DFT results

Compound  Space group  System  Method  Remark  Result
HfO₂ in non-crystalline form  -  reaction Hf-O + HCl → Hf-Cl + H-O of one molecule with one Hf-O bond, for one representative 2.1 Å Hf–O bond, attacked Hf coordinated by 7 O, leaving O by 3 Hf, at 110° and 118° to the breaking bond  r²SCAN on r²SCAN+rVV10 geometries  the same calculation in r2SCAN+rVV10 missed its lab check on reaction energies; a learned potential made the glass; other bonds change too; the search is unsure in glasses with a metal; the molecule falls apart with no barrier; the attacked bond doesn't fully break  energy of the product minus that of the free molecule plus the empty glass 1.92 eV
gas-phase ion-pair formation e⁻ + Si(allyl)(OMe)3 → Si(OMe)3⁺ + allyl⁻ + e⁻  -  -  ωB97M-V//ωB97X-D3(BJ)  not checked against measurements  thermodynamic threshold energy at 0 K 8.99 eV
gas-phase reaction ZrPh4 → ZrPh3 + Ph  -  -  a collision-limit estimate on ωB97M(2)//PBE0-D3(BJ)  not checked against measurements  log10 k∞ (s⁻¹), upper bound, 200 °C -19.4; log10 k∞ (s⁻¹), upper bound, 300 °C -12.5; log10 k∞ (s⁻¹), upper bound, 400 °C -7.7
wurtzite-phase Al₀.₆₇Sc₀.₃₃N (0001) layer between two grounded C-terminated TiC (111) contacts  -  8 cation planes across the film, ordered cation sublattice with zigzag chains of the minority species, film's in-plane lattice imposed on NaCl-type TiC, no domain walls  PBEsol on r²SCAN+rVV10 geometries  the same calculation in HSE06 missed its lab check; the electrode is strained by up to 7.1%; an electrode reconstructed; an interface reacted; a band edge is near the Fermi level in r2SCAN+rVV10, so carriers may spill into the film  electron barrier height for polarization directed away from the interface 2.47 eV; electron barrier height for polarization directed toward the interface 1.11 eV; hole barrier height for polarization directed away from the interface -0.06 eV; Φp (P pointing toward the interface) 1.30 eV
reaction Cu(hfac)(vtms)(g) + 3 Al(C2H5)3(g) → CuAl2(s) + Al(C2H5)2(hfac)(g) + vtms(g) + 7 C2H4(g) + 7/2 H2(g)  -  hfac: hexafluoroacetylacetonate, vtms: vinyltrimethylsilane, SiC5H12  ωB97M-V with measured sublimation enthalpies and rev-vdW-DF2's formation energy of the solid  this method missed its lab check  change in enthalpy on reaction, ΔH, at 298 K 3.28 eV
In-Ga-Zn oxide (amorphous, 2:1:2 metal atomic ratio)  -  O atom (bonded to 3 In and 1 Ga; 3.33 Å from the defect) at an O vacancy (charge +2; the missing O was bonded to 2 In and 1 Zn; nearest metals In at 2.1 Å, In at 2.4 Å, Zn at 2.7 Å, Ga at 3.1 Å and Zn at 3.4 Å)  LAK on r²SCAN geometries  such values missed their lab check; a learned potential made the glass  ¹⁷O quadrupolar coupling constant C_Q -1.21 MHz
wurtzite beryllium monoxide  P6₃mc  C substituting for Be (CBe), direction-averaged, q = +2, n_def = 1e20 cm⁻³, carrier-phonon scattering not included  r²SCAN + T-matrix and Boltzmann transport  this method missed its lab check on dopants that give free carriers; the defect's scattering is probably a little low  suppression of the phonon thermal conductivity at 300 K 50 %; added lattice thermal resistivity Δ(1/κL) at 300 K 2.8 m K/kW
(110) surface of molybdenum with a 2×1 superstructure of oxygen in threefold hollows at half-monolayer coverage  -  C atom (bonded to 3 H and Al; one of 2 alike) of intact adsorbed AlMe2(OiPr), areal coverage of 0.89 per square nanometer  r²SCAN ΔSCF on r²SCAN+rVV10 geometries  not checked against measurements; at best metastable, as a reacted form is lower; the hole is probably overscreened in this small cell  C 1s XPS chemical shift from C bound to 3 H and one Al in gas-phase (CH3)2AlOCH(CH3)2, with the work function of the surface before adsorption added -1.09 eV; final-state (screening) part of the C 1s shift (relative to C bonded to 3 H and Al in gaseous AlMe2(OiPr), after adding the adsorbate-free surface's work function) -1.47 eV
NiAs-type nickel bismuthide  -  r²SCAN geometry  hybrid DFT (HSE06)  -  mean Fermi velocity vF 10.2 ×10⁵ m/s
titanium disilicide (TiSi₂)  Cmcm  free-standing (110) slab, 0.46 nm thick,, 8 atomic planes, both surfaces truncated at the Si plane 0.40 Å above the next Si plane, current in the [1-10] direction at 300 K  PBEsol on rescaled r²SCAN geometries  not checked against measurements  width-normalised Sharvin conductance GSh/W 4.05 G₀/nm; area-normalized ballistic conductance 0.694 ×10¹⁵ S/m²; Sharvin conductance per unit area relative to the bulk value 2.76; CRTA conductivity divided by the bulk value at identical τ 2.46
scandium(III) iodide (ScI₃)  R-3  -  r²SCAN+rVV10//rev-vdW-DF2  not checked against measurements; counts from a magnetic state of an element, which rev-vdW-DF2 finds nonmagnetic  heat of formation at 298 K from solid scandium and I2 gas at 1 bar, with harmonic phonons -1.727 eV atom⁻¹
the gas-phase dissociation Si(OH)(OEt) → Si(OH) + OEt  -  -  PBE0-D3(BJ)//ωB97X-D3(BJ)  not checked against measurements; a structure keeps a stray imaginary mode  bond cleavage energy at 0 K 4.54 eV
bare Ru(0001)  -  reaction [C3H7O]* + HfCl4 → Cl* + [C3H7O]HfCl3 at a full inhibitor layer of isopropanol (bound by iPrOH → C3H7O* + ½ H2; 3.8 per nm²), 1.57 nm² cell  r²SCAN+rVV10  not checked against measurements; from a constrained structure, not a true saddle; the top may be a constrained point on the way into the layer  ETS relative to the separated reactants 0.06 eV
Rh_Ta in a-Ta₇₅Si₂₅  -  site-averaged  DFT (r2SCAN)  a learned potential made the glass  Bader partial charge of rhodium -1.34 e; volume of the Bader basin of Rh 18.9 Å3; atomic magnetic moment of Rh 0.0 Bohr magnetons; d_min(Rh–X), X = any neighbouring atom 2.36 Å
Hf(NMe2)4 adsorbed on bare Ti(0001)  -  coverage 0.84 per nm², intact  rev-vdW-DF2  the same calculation in r2SCAN+rVV10 missed its lab check; the program warned about an electronic state; may include a change of the slab's magnetic state; at best metastable, as a reacted form is lower in r2SCAN+rVV10  E_ads (negative for stable adsorption) -3.37 eV
butanal adsorbed on bare Cu2O(111)  -  associative (non-dissociative) adsorption at 0.81 nm⁻²  r²SCAN+rVV10  -  deformation energy of the substrate 0.41 eV; energy cost of distorting the adsorbate from its free geometry to its adsorbed geometry 0.11 eV; adsorbate-surface interaction energy relative to the deformed fragments -1.85 eV; E_ads,nl (nonlocal dispersion part of the adsorption energy) -0.36 eV
gas-phase reaction SnMe3(OMe) → SnMe3 + OMe  -  -  r²SCAN-D4//PBE0-D3(BJ)  not checked against measurements  bond dissociation enthalpy (BDE) at 298 K 316.3 kJ/mol
gas-phase dissociative electron attachment e⁻ + MePO3H2 → CH3P(O)OH⁻ + OH  -  parent molecule: methylphosphonic acid  ωB97M-V//ωB97X-D3(BJ)  not checked against measurements  thermodynamic threshold energy at 0 K 3.26 eV
scandium trialuminide (Al₃Sc)  Pm-3m  free-standing (100) slab, 1.02 nm thick,, 5 atomic layers, Al-terminated on both sides, ordered Cl adlayer of 6 atoms/nm² on the top surface, T = 300 K, transport along [010]  PBEsol on rescaled r²SCAN geometries  not checked against measurements  width-normalised Sharvin conductance GSh/W 5.31 G₀/nm; area-normalized ballistic conductance 0.404 ×10¹⁵ S/m²; Sharvin conductance per unit area relative to the bulk value 0.691; CRTA conductivity divided by the bulk value at identical τ 0.549; fraction of the adsorbate-free film's ballistic conductance along the same lattice direction 0.768
hydroxylated α-Al2O3(0001), with 15.3 bridging OH per nm²  -  reaction O-H* + O-AlMe(OiPr)* → (O)2Al(OiPr)* + CH4 (later ligand exchange; following O-H* + AlMe2(OiPr) → O-AlMe(OiPr)* + CH4; the grafted Al is bonded to one O and one OH of the surface), 1.37 nm² cell  ωB97M-V//r²SCAN+rVV10  not checked against measurements  net reaction energy to the desorbed, separated products -0.50 eV; reaction energy, final state = products on the surface before desorption -0.72 eV; energy required to desorb the gaseous product 0.23 eV
aqueous cleavage of the Si-N bond of Si(OSi(OH)3)(OH)2-NHSiH3 (a cluster model of nitride with silica on it) by F⁻  -  3 additional explicit H₂O, etchant at 1 mol L⁻¹, associative reaction path  PBE0-D3(BJ)/SMD//B3LYP-D4  this method missed its lab check  Gibbs energy change ΔG for forming the prereaction complex from the separated reactants at 25 °C -6.4 kJ/mol; ΔG_TS1 relative to the sum of the isolated reactants (Si–F bond making, T = 25 °C) 31.6 kJ/mol; relative Gibbs energy of intermediate 1 (adduct, 25 °C, separated reactants = 0) 20.5 kJ/mol; ΔG(TS2, 2 H transfers) vs. separated reactants at 25 °C 49.4 kJ/mol; second-intermediate free energy referenced to the free reactants (adduct, 25 °C) 25.9 kJ/mol; relative Gibbs energy of TS3 (Si-N scission, 25 °C, separated reactants = 0) 35.0 kJ/mol
an isolated pair of neutral Ti and I atoms  -  lowest electronic state found, relative to the separate atoms  scalar-relativistic PBE0  not checked against measurements  interaction energy ΔE_int at 1.2 Å 80.28 eV; interaction energy ΔE_int at 1.3 Å 54.73 eV; interaction energy ΔE_int at 1.4 Å 36.85 eV; interaction energy ΔE_int at 1.5 Å 24.63 eV; interaction energy ΔE_int at 1.6 Å 15.77 eV; interaction energy ΔE_int at 1.8 Å 5.281 eV
the gas-phase dissociative ionization e⁻ + ZrCpF → ZrCp + F⁺ + 2 e⁻  -  -  PBE0-D3(BJ)//ωB97X-D3(BJ)  not checked against measurements; a ground state's spin is unsure  thermodynamic threshold energy at 0 K 24.13 eV
columbium (Nb)  Im-3m  Ru solute  PBEsol on r²SCAN geometries  the same calculation in r2SCAN missed its lab check  equilibrium interstitial diffusion activation energy Q, measured from its lowest-energy site 3.84 eV